crystal; system; method; bond order (Mayer) of the H-H bond created in the second product
gas-phase reaction MoH2Cp2 + HOSiH2OSiH2OH → MoH(OSiH2OSiH2OH)Cp2 + H2; "second reactant: a molecular model of a pair of neighbouring silanols; surface modeled: silica"; ωB97X-D3(BJ); 1.00